Computed values

Compound, Space group, Case, Functional, Result, lab value
GdCu8As2P3, Pmmn, -, PBE+U, atomic volume 15.2 Å^3/atom, -
MgZn2SeTe2, P3m1, -, revPBE+D3, second-order elastic constant C13 31.10 GPa; second-order elastic constant C33 78.62 GPa; second-order elastic constant C44 11.27 GPa; Poisson's ratio from the Hill-averaged bulk and shear moduli 0.354; longitudinal sound speed in the polycrystalline material 3.720 km s⁻¹; polycrystalline shear wave velocity 1.769 km s⁻¹, -
Sr2MgWO6 (strontium magnesium tungstate), I4/m, "biaxial ε∥ = -3.6%, (001) plane", PBE0@PBE, calculated electronic band gap 5.66 eV, "unstrained Sr2MgWO6 (I4/m): optical gap = 3.6 eV (onset of absorption, approximate)"
TeCrO6, Pm, -, PBE+D3(BJ), E_form -1.08 eV atom⁻¹, -